Computed values

[r²SCAN with hybrid band edges] 4H-SiC covered by a-BaO (remark: a learned potential made the glass; this method failed a lab check: barrier for electrons): band offset CBM(insulator) − CBM(semiconductor) = -0.104 eV
[r²SCAN+rVV10 with HSE06 band edges] monolayer Mo₀.₂₅W₀.₇₅S₂ stacked on monolayer WTe₂: band offset CBM(top layer) − CBM(bottom layer) = -0.280 eV
[r²SCAN with HSE06 band edges] V₃Ru/a-Al₂O₃ gate stack (remark: a learned potential made the glass; doubtful): ΦBp = 4.424 eV
[r²SCAN with hybrid band edges] GaN covered by a-Be₀.₉Hf₀.₁O₁.₁ (remark: a learned potential made the glass; this method failed a lab check: barrier for electrons): band offset CBM(insulator) − CBM(semiconductor) = 2.657 eV
[r2SCAN meta-GGA] amorphous P0.6Al0.4O2.1 on GaN (remark: a learned potential made the glass): dielectric layer mass density = 2.137 g/cm³, electronic contribution to the insulator's dielectric constant = 2.066
[r²SCAN+rVV10 with HSE06 band edges] hexagonal Sr (0001)/SiO₂ (110) [I4̄2d] (remark: this method failed a lab check: a barrier's change between two metals on one substrate): ΦBn = 1.39 eV, ΦBp = 6.44 eV
[r²SCAN+rVV10] Pnma NiGe(101) on P63/mmc InSe(0001): shortest interatomic distance across the interface = 2.36 angstrom, dipole-induced potential shift at the interface = -0.13 eV
[r²SCAN+rVV10] Ag (111) deposited on Sr-terminated SrZrO₃ (101) (remark: this method failed a lab check: a work of adhesion's change between two substrates): W_sep = 0.71 J/m², interfacial work of adhesion (bounded above by 2γ of the metal) = 0.71 J/m², Young's contact angle = 115 deg
[r²SCAN+rVV10] CoAl(110) on MoB2(01−12) (rhombohedral MoB2 structure): W_sep = 3.44 J/m², interfacial work of adhesion (bounded above by 2γ of the metal) = 3.44 J/m², Young's contact angle = 73 deg, equilibrium interface separation deq = 1.73 angstrom
[a dielectric-dependent hybrid with spin–orbit coupling] PbZrO₃/Ba₀.₅Ca₀.₅SnO₃ heterojunction on PbZrO₃(001) (remark: this method failed a lab check: barrier for electrons): band offset CBM(second layer) − CBM(first layer) = -1.142 eV
[r²SCAN+rVV10 with HSE06 band edges] orthorhombic AuSn₄ (010)/tetragonal PdS (001) (remark: this method failed a lab check: a barrier's change between two metals on one substrate): ΦBn = -0.12 eV, ΦBp = 1.00 eV
[r2SCAN meta-GGA] crystalline TiYN₂/a-HfO₂ gate stack, with 7 O/nm² at the interface (remark: a learned potential made the glass): vacuum work function of the electrode cleaved from the insulator = 3.610 eV
[r²SCAN+rVV10] cubic GaSb (111)A deposited on corundum-type Mg₄Nb₂O₉ (0001): W_sep = 0.75 J/m², shortest interatomic distance across the interface = 2.12 angstrom, dipole-induced potential shift at the interface = 1.39 eV
[r²SCAN+rVV10] Al3Sc(111) on LiYF4(112) (scheelite structure) (remark: this method failed a lab check: a work of adhesion's change between two substrates): W_sep = 0.55 J/m², interfacial work of adhesion (bounded above by 2γ of the metal) = 0.55 J/m², Young's contact angle = 129 deg
[r²SCAN+rVV10] In (101) deposited on B-terminated MoB₂ (0001): W_sep = 1.57 J/m², interfacial work of adhesion (bounded above by 2γ of the metal) = 1.03 J/m², Young's contact angle = 0 deg, equilibrium interface separation deq = 2.38 angstrom
[r²SCAN+rVV10 with HSE06 band edges] In (101) deposited on CaWO₄ (001): ΦBn = 1.02 eV
[r2SCAN meta-GGA] YB₁₂ on Si (111): interfacial energy per unit area (γ_int) = 1.54 J/m²
[r2SCAN meta-GGA] 4H-SiC covered by a-Zr₀.₆Ga₀.₄O₁.₁N₀.₄₇ (remark: a learned potential made the glass): dielectric layer mass density = 5.188 g/cm³, electronic contribution to the insulator's dielectric constant = 4.954
[HSE06 with spin–orbit coupling] In₀.₄₃₇₅Ga₀.₅₆₂₅As/In₀.₁₈₇₅Ga₀.₈₁₂₅As₀.₅Sb₀.₅ heterojunction on InP(001): band offset CBM(second layer) − CBM(first layer) = 0.381 eV, band offset VBM(first layer) − VBM(second layer) = -0.419 eV, calculated bandgap of the first layer = 0.627 eV, calculated bandgap of the second layer = 0.589 eV
[r2SCAN meta-GGA] N substituting for Si at the C54-TiSi₂(311)/Si(111) interface, 1.3×10¹⁴ per cm² (remark: another sort of site lies lower; the contact is strongly strained; an idealized interface; this method failed its lab check): ΔE_seg (bulk Si → interface) = -2.16 eV, segregation energy from bulk C54-TiSi₂ = -2.21 eV, difference in impurity formation energy, bulk C54-TiSi₂ minus bulk Si = 0.05 eV
[r²SCAN+rVV10 with HSE06 band edges] tetragonal Ga₂AsP (100) [zincblende (110)] on orthorhombic Bi₂S₃ (100): band offset VBM(film) − VBM(substrate) = 1.34 eV
[r²SCAN+rVV10 with HSE06 band edges] tetragonal YB₄ (110)/rhombohedral CdCl₂ (0001) (remark: this method failed a lab check: a barrier's change between two metals on one substrate): ΦBn = 0.26 eV, ΦBp = 4.60 eV
[r²SCAN+rVV10 with HSE06 band edges] hexagonal CaIn₂P₂ (101̄0) on half-Heusler LiAlSi (110): band offset VBM(film) − VBM(substrate) = -0.04 eV, band offset CBM(film) − CBM(substrate) = 0.64 eV
[a dielectric-dependent hybrid with spin–orbit coupling] β-Al1.25Ga0.75O3/β-AlGaO3 on β-AlGaO3(001): band offset CBM(second layer) − CBM(first layer) = -0.213 eV, calculated bandgap of the first layer = 6.644 eV, calculated bandgap of the second layer = 6.349 eV